DFT results

ωB97X-D3(BJ) gives the SiCl4 + Si2H6 → SiHCl3 + SiH3SiH2Cl TS (ligand exchange, gas phase) (S = 0 pathway) a forming Si–Cl bond length of 2.39 Å and a Mayer bond order of the forming Si-Cl bond of 0.55.
PBE0-D3(BJ)//ωB97X-D3(BJ) predicts that gaseous TiCl3(NMe2) (name: trichloro(dimethylamido)titanium) (remark: not checked against measurements) has a vertical IE of 9.21 eV, an adiabatic IP of 8.59 eV, an EA_vert of 1.56 eV, an adiabatic electron affinity of 2.11 eV and a vertical detachment energy of the anion of 2.51 eV.
RPBE//rev-vdW-DF2 predicts that the reaction Ti(N(CH3)2)3(Cp)* → Ti(N(CH3)2)2(Cp)* + N(CH3)2* on N/Ti-terminated TiN(100) (remark: this method puts whole depositions too far uphill) has an energy of reaction with all species adsorbed separately of -0.38 eV.
HSE06 gives polar orthorhombic (Pca21) Hf0.5Zr0.5O2 with Si on 6.25% of the cation sites and uncompensated vacancies on 3.12% of the O sites (stress-free, one quasi-random Hf15Zr15Si2O62 cell) (remark: not checked against measurements; the polar phase is strongly distorted) an a lattice parameter of 5.276 Å, a b of 5.036 Å and a c of 5.050 Å.
RPBE//rev-vdW-DF2 predicts that Si3H8(ads) → SiH3SiHSiH3(ads) + H(ads) on Si-terminated PtSi(011) (axes b < a < c) has a saddle-point energy with respect to the gaseous reactant of 0.48 eV.
PBE0-D3(BJ)/SMD//B3LYP-D4 gives the reaction of PO(OH)2-OPO(OH)2 (phosphosilicate glass model cluster) with OH⁻ in water to break the P–O bond (3 more waters included explicitly, 1 mol dm⁻³ etchant, proceeds dissociatively) (remark: this method missed its lab check) an activation free energy at 25 °C (largest rise from the reactants or any earlier minimum) of 116.8 kJ/mol and a log10 of the Eyring rate constant per bond (s⁻¹) at 25 °C and 1 M etchant of -7.7.
LAK ΔSCF on r2SCAN geometries gives the metal atom (of those within 4 Å) whose 1s level changes most at an O vacancy (charge +2) in amorphous Ga-Zn-O with Ga:Zn = 5:1 (remark: not checked against measurements; a learned potential made the glass; some sites include a lasting rearrangement of the glass) a Ga 2p binding energy shift scatter (1σ, 7 sites where the selected atom is Ga) of 0.47 eV.
DD-RSH-CAM predicts that Ga replacing Sb (Ga_Sb) in tellurantimony (diantimony tritelluride) (remark: a further charge may be stable; a charge may not be stable; this method missed its lab check) has a lowest stable charge state of -2 e.
scalar-relativistic r2SCAN predicts that an isolated pair of neutral Ag and In atoms (lowest electronic state found, head-on collision, by centre-of-mass energy) (remark: not checked against measurements) has a turning-point distance for a collision energy of 1000 eV of 0.713 Å and a turning-point distance for a collision energy of 3000 eV of 0.515 Å.
PBEsol gives the band of the bend of NH bonded to three Al (the lower in wavenumber of 2 such; one mode per cell) at the reacting site before the step N-H* + Hf(NEtMe)4 → N-Hf(NEtMe)3* + HNEtMe on AlN(10-10) with all Al on-top sites singly occupied by NH2 and all N on-top sites by H (supercell cross-section 0.9 nm²) a band position (harmonic approximation) of 936 cm^-1.
r2SCAN gives Si on Ir's site in Ir (space group Fm-3m) a relaxation volume in a 216-site supercell of -1.8 Å3, a separation between the defect atom and its nearest Ir neighbour of 2.70 Å and a Q_Bader(Si), defect atom of 1.01 e.
B2GP-PLYP-D3(BJ)//ωB97X-D3(BJ) gives e + CF3I → I + CF3+ + 2e (dissociative ionization, gas phase) (remark: this method's mean absolute error is over its lab check's limit) a thermodynamic threshold energy at 0 K of 11.24 eV.
PBE0-D3(BJ)//ωB97X-D3(BJ) gives an intermediate in the gas-phase exchange of ligands between TaBr5 and Al(CH3)3 to give Ta(CH3)Br4 and Al(CH3)2Br (singlet spin state, old bonds retained alongside the new) (remark: not checked against measurements) an enthalpy change from the free reactants at 298 K of -77.7 kJ/mol.
PBE0-D3(BJ) on r2SCAN+rVV10 geometries predicts that the reaction Ge-S + HF → Ge-F + H-S of one molecule with one Ge-S bond in a-GeS2 (for one 2.25 Å Ge–S bond chosen for its low-energy transition state, attacked Ge coordinated by 4 S, leaving S by 2 Ge, Ge–S–Ge angle 104°) (remark: barely checked against measurements; a learned potential made the glass; other bonds change too; probably about 0.2 eV too low, to judge by coupled cluster on molecules; the highest of 2 saddles; a higher saddle may lie on the way) has a barrier height from the molecule's lowest-energy configuration adjacent to the bond of 0.11 eV.
PBEsol on rescaled r2SCAN geometries gives an excess fluorine atom in a-Ti42Si8N50 (ensemble average over cells, no zero-point contribution) (remark: not checked against measurements; a most stable site has a host atom moved to another place, and a lower one may have been missed; for H in metallic glasses such barriers are mostly above the measured ones; a learned potential made the glass) an activation energy for diffusion Qd of 2.54 eV.
PBEsol (partly with r2SCAN force constants) + T-matrix and Boltzmann transport gives Co replacing Al (Co_Al) in sapphire (aluminum(III) oxide) (charge state 0, defect concentration 1×10²⁰ cm⁻³, orientational average) (remark: the same calculation in r2SCAN missed its lab check) a kL (T = 300 K, boundary scattering length 20 nm) of 12.0 W/m·K, a kL (T = 300 K, boundary scattering length 100 nm) of 19.7 W/m·K and a kL (T = 300 K, boundary scattering length 1000 nm) of 28.8 W/m·K.
r2SCAN predicts that Pca2₁ ZrO2 with 3.12% Sr on cation sites, compensated by vacancies on 1.56% of O sites ((111) layer strained biaxially by +1%, random alloy modelled by a single Zr31SrO63 SQS, no domain walls, long axis as 1 and polarization direction as 3, fluorite taken as the nonpolar reference) (remark: not checked against measurements) has an elastic constant C44 of 79 GPa, an elastic constant C55 of 67 GPa and an elastic constant C66 of 100 GPa.
PBEsol ΔSCF on r2SCAN+rVV10 geometries gives an S atom (bonded to H and C, and to 2 Ru of the surface) of intact adsorbed MeSH on bare RuAl(110) (coverage 1.00 per nm²) (remark: not checked against measurements; at best metastable, as a reacted form is lower) a core-level S 2p3/2 binding-energy shift (relative to S bonded to H and C in gaseous MeSH, after adding the adsorbate-free surface's work function) of -0.51 eV.
LAK with a full core hole on r2SCAN geometries gives an O atom (neighbours Ga at 1.80 Å (which has 4 O), Ga at 1.92 Å (5 O), In at 2.05 Å (6 O); 3.41 Å from the defect) at an O vacancy (charge +2; the missing O was bonded to 2 Ga and 1 Zn; nearest metals Ga at 2.3 Å, Zn at 2.6 Å, Ga at 3.0 Å, Ga at 3.4 Å and Zn at 3.4 Å) in amorphous InGaZnO4 (broadened by 1 eV, energy scale aligned to the experimental peak of ZnO) (remark: not checked against measurements; a learned potential made the glass) an O K-edge absorption cross section at the 1st of 2 peaks of 1.01 Mb and an O K-edge absorption cross section at the 2nd of 2 peaks of 1.05 Mb.
ωB97M-V//ωB97X-D3(BJ) gives the gas-phase dissociative electron attachment e⁻ + GeH2F → GeHF + H⁻ (remark: not checked against measurements) a thermodynamic threshold energy at 0 K of 1.00 eV.
r2SCAN predicts that Pca2₁ HfO2 with 3.12% Mg on cation sites, compensated by vacancies on 1.56% of O sites ((111) film, εxx = εyy = -2%, single SQS cell (Hf31MgO63), lowest unconstrained switching pathway found, 32 f.u. switched) (remark: not checked against measurements) has a ferroelectric switching barrier of 29.3 meV per formula unit.
LAK on r2SCAN geometries gives an H atom (neighbours Zn at 1.70 Å (which has 4 O), Zn at 2.04 Å (4 O); nearest O at 2.28 and 2.31 Å) with the most spin in its sphere at interstitial H (charge 0; as H on metal; nearest metals Zn at 1.7 Å, Zn at 2.0 Å, In at 2.9 Å, In at 3.0 Å and In at 3.2 Å) in amorphous In-Ga-Zn oxide (In:Ga:Zn = 3:1:1) (remark: a learned potential made the glass; the structure isn't a minimum in HSE06; this form is never the stable one in HSE06) a Fermi contact term of the ¹H hyperfine interaction of 935 MHz, a ¹H HFCC (smallest-magnitude principal component) of 930 MHz, a ¹H hyperfine coupling tensor principal component (intermediate in magnitude) of 936 MHz and a ¹H A-tensor principal value (largest by absolute value) of 939 MHz.
r2SCAN+rVV10 predicts that a Re-for-Sn substitution in α-tin monoxide (space group #129) (remark: the spin is unsure) has a number of unpaired electrons in the 0 charge state of 3 and a Re local moment for q = 0 (PAW sphere) of 2.46 μB.
rev-vdW-DF2 on r2SCAN+rVV10 geometries predicts that the reaction Si-O + H2O → Si-OH + H-O of one molecule with one Si-O bond in a-Al2SiO5 (attack at Si with 4 O nearest neighbors, breaking a typical 1.66 Å bond to O, which has 1 Si and 2 Al neighbors and bond angles of 106° and 116° with that bond) (remark: barely checked against measurements; a learned potential made the glass; other bonds change too; probably about 0.2 eV too low, to judge by coupled cluster on molecules; the search is unsure in glasses with a metal; the highest of 2 saddles; includes the molecule's move from another atom, where it may react more easily; the attacked bond doesn't fully break; a higher saddle may lie on the way) has a barrier height from the molecule's lowest-energy configuration adjacent to the bond of 2.02 eV.
dielectric-dependent range-separated hybrid r2SCAN predicts that W vacancy (V_W) in an unsupported 2H-WSe2 monolayer (remark: such values missed their lab check) has a charge-state transition level (+/0) referenced to the VBM of 0.37 eV, a charge-state transition level (+/0) under the CBM of 2.20 eV, a Fermi-level position of the +1/0 charge-state transition, with the vacuum level as zero of -5.39 eV, a charge-state transition level (0/−) referenced to the VBM of 1.38 eV, a charge-state transition level (0/−) under the CBM of 1.20 eV and a Fermi-level position of the 0/-1 charge-state transition, with the vacuum level as zero of -4.39 eV.
LC-ωPBE predicts that a Si dangling bond back-bonded to three Si atoms near the HfSiO4/Si(001) interface (0.6 Å into the Si from interface 1, the upper (001) face of Si against HfSiO4, total charge 0, reaction: Si• + H2 → Si-H + H) (remark: one path at one site in one model; the released atom ends up bonded, not free; the same calculation in HSE06 missed its lab check) has an initial-state energy relative to the isolated neutral dangling bond and gas-phase H2 of 0.14 eV, a ΔETS vs. DB⁰ + H2(g) of 1.17 eV and a reaction energy ΔEr with non-interacting reactants and non-interacting products of 0.98 eV.
ωB97M-V/SMD//B3LYP-D4 gives the aqueous oxidation of the Ge-Si bond of GeH(OH)2-SiH3 (a cluster model of SiGe) by H2O2 (3 further explicit waters, etchant at 1 mol/L, multistep oxidation) (remark: this method missed its lab check; ωB97M-V's barriers for Ge and SiGe are far above those from measured etch rates) an activation free energy at 25 °C (largest rise from the reactants or any earlier minimum) of 87.9 kJ/mol, a log10 of the Eyring rate constant per bond (s⁻¹) at 25 °C and 1 M etchant of -2.6 and a decimal logarithm of the second-order Eyring rate coefficient per bond in dm³ mol⁻¹ s⁻¹ at 25 °C and infinite dilution of -2.6.
CCSD(T)//ωB97X-D3(BJ) predicts that the gas-phase ion-pair formation e⁻ + VO(NH2)3 → V(NH2)3⁺ + O⁻ + e⁻ (remark: not checked against measurements; some of this molecule's thresholds have a large triples correction) has a thermodynamic threshold energy at 0 K of 12.12 eV.
r2SCAN+rVV10 gives the reaction [C2F3O2]* + Ru(EtCp)2 → EtCp* + [C2F3O2]Ru(EtCp) (Ru(EtCp)2 = bis(ethylcyclopentadienyl)ruthenium) at a full inhibitor layer of CF3COOH (bound by CF3COOH + OH* → C2O2F3* + H2O; 3.4 per nm²) on a-SiO2 with a surface OH coverage of 4.1 per nm² (simulation cell cross-section 1.45 nm²) (remark: not checked against measurements; from a constrained structure, not a true saddle; one patch of a glass that a learned potential made; the slab has a lower form) an apparent barrier (transition state vs. separated reactants) of 2.56 eV.
r2SCAN+rVV10 gives a free-standing (110) film of 12 cation layers cut from tetragonal (P42/nmc) Hf0.5Zr0.5O2 (indexed on a 3.6 × 3.6 × 5.2 Å cell, Hf and Zr in alternate planes, bare) (remark: not checked against measurements; it may have no barrier to the lower form; only metastable) an interplanar spacing of cation planes 7 and 8, indexed from the surface with the higher vacuum energy level of 2.537 Å, an interplanar spacing of cation planes 8 and 9, indexed from the surface with the higher vacuum energy level of 2.566 Å, an interplanar spacing of cation planes 9 and 10, indexed from the surface with the higher vacuum energy level of 2.583 Å, an interplanar spacing of cation planes 10 and 11, indexed from the surface with the higher vacuum energy level of 2.653 Å and an interplanar spacing of cation planes 11 and 12, indexed from the surface with the higher vacuum energy level of 2.664 Å.
r2SCAN+rVV10//rev-vdW-DF2 gives the decomposition of surface-bound CH2 to surface-bound CH and hydrogen adatom on Ni(111) (remark: not checked against measurements) an energy of reaction with all species adsorbed separately of -0.29 eV.
ωB97M-V//r2SCAN+rVV10 with a CCSD(T) cluster correction gives the etch step (*Si)2SiF2 + HF(g) + H2O(g) → (*Si)SiF3 + *SiH + H2O(g) (HF breaking the Si-Si back bond, with H2O as the proton's relay; once the site has reacted with 1 HF) on dimer-reconstructed Si(100)-(2×1) surface with each dimer atom capped by one H (1.18 nm^2 surface supercell) (remark: not checked against measurements) a coadsorption energy of the two molecules before reaction (negative = bound) of -0.75 eV, an energy of reaction between the separated reactants and the separated products of -1.27 eV, a reaction energy from the separated reactants to the adsorbed products, before desorption of -1.40 eV and an energy to desorb the gaseous product of 0.13 eV.